DFT results

According to r²SCAN, SrBeAsH in No. 129 has a doping-optimised n-type power factor along the most favourable axis at 600 K for a 10 fs scattering time of 45.9 μW/(cm K²), a maximum p-type power factor along the best axis at 600 K (τ = 10 fs) of 44.6 μW/(cm K²), an n-type conductivity mass at 600 K and a doping level of 10²⁰ cm⁻³ of 0.58 m_0, a transport effective mass of holes for p = 10²⁰ cm⁻³ at 600 K of 0.75 m_0 and a Nv*K* for electrons (n = 10²⁰ cm⁻³, T = 600 K) of 1.8.
At the r²SCAN level, Tl2SiCl6 in No. 225 (temperature: 600, doping: 21) shows a doping-optimised n-type power factor along the most favourable axis at 600 K for a 10 fs scattering time of 7.8 μW/(cm K²), an inertial (conductivity) effective mass at 10²¹ holes/cm³ and 600 K of 1.32 m_0, a complexity factor Nv*K* for p-type doping of 10²¹ carriers/cm³ at 600 K of 2.4 and a maximum p-type power factor along the best axis at 600 K (τ = 10 fs) of 33.6 μW/(cm K²).
At the r²SCAN level, 1T-HfS2 in P-3m1 shows a doping-optimised n-type power factor along the most favourable axis at 600 K for a 10 fs scattering time of 113.9 μW/(cm K²), a maximum p-type power factor along the best axis at 600 K (τ = 10 fs) of 39.4 μW/(cm K²), a conductivity mass for n-type doping of 10²¹ cm⁻³ at 600 K of 0.72 m_0, an inertial (conductivity) effective mass at 10²¹ holes/cm³ and 600 K of 0.93 m_0, a Nv*K* (n-type, n = 10²¹ cm⁻³, T = 600 K) of 7.5 and a complexity factor Nv*K* for p-type doping of 10²¹ carriers/cm³ at 600 K of 2.5.
At the r²SCAN level, SrSiH6 in R-3m (temperature: 600, doping: 21) shows a doping-optimised n-type power factor along the most favourable axis at 600 K for a 10 fs scattering time of 9.0 μW/(cm K²), an inertial (conductivity) effective mass at 10²¹ holes/cm³ and 600 K of 1.52 m_0, a complexity factor Nv*K* for p-type doping of 10²¹ carriers/cm³ at 600 K of 8.3 and a maximum p-type power factor along the best axis at 600 K (τ = 10 fs) of 143.2 μW/(cm K²).